Simulation summary

| Crystal | Case | Method | Remark | Initial-state Ga 1s binding energy relative to the average for gallium in the defect-free film [eV] | Initial-state Ga 1s core-level shift (CLS) from the same atom's binding energy in the pristine structure [eV] |
|---|---|---|---|---|---|
| amorphous gallium-zinc oxide (1:1 Ga:Zn) | Ga atom (bonded to 4 O; 3.42 Å from the defect) at interstitial H (charge -1; as a hydroxyl; nearest metals Zn at 2.4 Å, Zn at 2.4 Å, Zn at 2.6 Å, Zn at 2.7 Å and Zn at 3.2 Å) | DFT-r2SCAN | not checked against measurements; a learned potential made the glass; metals trap two of the electrons; includes a lasting rearrangement of the glass; without the cell's charged background, about 0.2 eV higher per unit of positive charge; with the core hole its sign may differ | -0.24 | 0.07 |
| amorphous gallium-zinc oxide (5:1 Ga:Zn) | Ga atom (bonded to 6 O; 3.56 Å from the defect) at interstitial H (charge -1; as H on metal; nearest metals Zn at 1.7 Å, Ga at 1.7 Å, Zn at 2.5 Å, Ga at 2.9 Å and Ga at 3.1 Å) | DFT-r2SCAN | not checked against measurements; a learned potential made the glass; usually not the lowest form at this charge; without the cell's charged background, about 0.2 eV higher per unit of positive charge; with the core hole its sign may differ | -0.62 | -0.31 |
| amorphous indium-gallium oxide (1:5 In:Ga) | Ga atom (bonded to 4 O; 2.90 Å from the defect) at interstitial H (charge -1; as H on metal; nearest metals Ga at 1.6 Å, Ga at 2.9 Å, In at 3.4 Å, In at 3.4 Å and Ga at 3.5 Å) | DFT-r2SCAN | not checked against measurements; a learned potential made the glass; usually not the lowest form at this charge; without the cell's charged background, about 0.2 eV higher per unit of positive charge; with the core hole its sign may differ | 0.07 | 0.05 |